Simulation summary

crystal & space group & system & theory & remark & result \\
\hline
amorphous InGaZnO4 quenched at 270 K/ps & - & O atom (bonded to 1 In, 1 Ga and 1 Zn; to 1 In, 1 Ga and 2 Zn without the defect; 2.84 Å from the defect) at an O vacancy (charge +2; the missing O was bonded to 1 Ga and 2 Zn; nearest metals Ga at 2.0 Å, Ga at 3.0 Å, Zn at 3.0 Å, Zn at 3.0 Å and Ga at 3.1 Å) & HSE06 on r²SCAN geometries & such values missed their lab check; a learned potential made the glass; includes a lasting rearrangement of the glass & quadrupole coupling C_Q of ¹⁷O 4.89 MHz \\
tungstenite (WS2) & P6_3/mmc & Li interstitial, with the pure elements as reservoirs & DFT-HSE06 & a lower state may be missing; not checked against measurements & formation energy with Fermi level in mid gap -0.71 eV; most stable charge with Fermi level in mid gap 1 e; formation energy with Fermi level at valence band top (charge +1) -1.51 eV \\
gaseous IrBr4 & - & name: iridium tetrabromide & CCSD(T)//ωB97X-D3(BJ) & not checked against measurements; a ground state's spin is unsure & vertical ionization energy 8.90 eV; adiabatic ionization energy 8.70 eV; vertical electron affinity 3.37 eV; adiabatic electron affinity 4.44 eV \\
amorphous HfO2 surface with an OH density of 6.7 nm⁻² & - & reaction O-[C3H9Si]* + Hf(NMe2)4 → O-Hf(NMe2)3* + [C3H9Si]NMe2 (Hf(NMe2)4 = tetrakis(dimethylamido)hafnium) at a full inhibitor layer of (diethylamino)trimethylsilane (bound by SiMe3(NEt2) + H* → SiC3H9* + C4H11N; 2.5 per nm²), 1.19 nm² cell & r²SCAN+rVV10 & not checked against measurements; one patch of a glass that a learned potential made; other bonds change too & reaction energy (from the separated reactants to the adsorbed products) -0.32 eV; reaction energy (from the separated reactants to the separated products) -0.12 eV \\
amorphous In-Ga oxide (In:Ga = 1:1) & - & O atom (bonded to 1 In and 2 Ga; 2.76 Å from the defect) at interstitial H (charge +1; as a hydroxyl; nearest metals Ga at 2.4 Å, In at 2.6 Å, In at 2.6 Å, In at 2.9 Å and In at 3.2 Å) & DFT-r2SCAN & not checked against measurements; a learned potential made the glass; without the cell's charged background, about 0.2 eV higher per unit of positive charge; with the core hole its sign may differ & initial-state O 1s binding-energy shift (relative to its element's mean in the defect-free film) 0.00 eV; initial-state O 1s binding-energy shift (relative to the same atom without the defect) 0.02 eV \\
cleavage of the Si–O bond by NH3 in water for the Si(OH)2F-OSi(OH)3 cluster model of SiO2 & - & 3 further explicit waters, etchant at 1 mol/L, an alternative to the lowest path found, associative path & PBE0-D3(BJ)/SMD//B3LYP-D4 & this method missed its lab check & Gibbs energy barrier at 25 °C (largest rise from the reactants or any minimum reached first) 101.7 kJ/mol \\
TiCl2* dissociation into TiCl* and Cl* on the Si-terminated C49-TiSi2(021) surface (a < c < b) & - & - & rev-vdW-DF2 & this method puts whole depositions too far uphill & reaction energy (each species adsorbed separately) -0.32 eV \\
gas-phase ligand exchange RhCp(CO)2 + Al(CH3)3 → Rh(CH3)(CO)2 + Al(CH3)2Cp & - & - & PW6B95-D3(BJ)//ωB97X-D3(BJ) & not checked against measurements; the saddle lies below the separated products; part of the path wasn't followed, so the barrier may be higher & activation enthalpy at 298 K (from separated reactants, singlet path) 53.4 kJ/mol \\